DFT results

Task: estimate the RPBE result for boron arsenide (F-43m) (in compression along [100], other stresses relaxed).
Answer: true compressive stress (at 24% compressive strain) 30.1 GPa, true compressive stress (at 26% compressive strain) 29.7 GPa and true compressive stress (at 28% compressive strain) 29.4 GPa

Task: estimate the r2SCAN result for Ru (Fm-3m) (in compression along [111], other stresses relaxed) (remark: past the first instability in r2SCAN).
Answer: true compressive stress (at 6% compressive strain) 44.0 GPa, true compressive stress (at 8% compressive strain) 60.1 GPa, true compressive stress (at 10% compressive strain) 75.8 GPa, true compressive stress (at 12% compressive strain) 89.5 GPa, true compressive stress (at 14% compressive strain) 97.7 GPa and true compressive stress (at 15% compressive strain) 97.6 GPa